Calculated properties

When the Ga(In) defect in InSbSnS (space group R3m) (1 out of 8) is calculated with r2SCAN, the substitution energy is 0.19 eV.

When the Ru(Sn) defect in stannite-type Cu2HgSnSe4 (1 out of 5) is calculated with r2SCAN, the total spin moment per cell is 0.000 μB and the largest local spin magnetic moment μ_spin is 0.000 μB.

When the (11-20) face of KYO2 (potassium yttrium oxide) (space group P63/mmc) (5.1 Å thick) is calculated with TM, the valence band maximum below the vacuum level is 2.98 eV.

We ran GFN1-xTB (tight binding) on Ge3Si2C (space group I-4m2) and found that its electronic density of states near the Fermi level (within about 0.4 eV) is 0.108 states/eV per atom.

When Hf5Co2Sb (space group Fmmm) is calculated with AM05, the electronic density of states near the Fermi level (within about 0.4 eV) is 1.028 states/eV per atom.

When the (11-20) surface of CdSnS2 (space group P63mc) (9.9 Å film) is calculated with HISS, the valence band maximum below the vacuum level is 5.92 eV.

We ran HSEsol on a sheet of Ni5SiSe2 (space group I4/mmm) (1 layer) and found that its workfunction is 4.94 eV.

We ran HSE06 on the (100) face of HfAuN (hafnium gold nitride) (space group Pmmn) (9.2 Å thick) and found that its workfunction is 3.73 eV.

We ran PET-MAD-S 1.6 (machine-learned potential) on InGaAsSb (space group P2221) and found that its V/N is 28.6 Å3/atom.

We ran HSE12s on the (0001) face of Au-Ag-Zn compound Au2AgZn4 (space group R-3m) (6.9 Å thick) (remark: doubtful) and found that its workfunction is 3.98 eV.

We ran HISS+SOC on the (100) surface of CdZn2STe2 (space group Imm2) (12.6 Å film) and found that its valence band maximum below the vacuum level is 5.90 eV.

We ran PET-OMat-S+D3(BJ) (machine-learned potential) on the Sb(Cd) defect (next to 4 Te) in Cd4STe3 (space group Pmm2) (1 out of 16) and found that its substitution energy is 1.86 eV.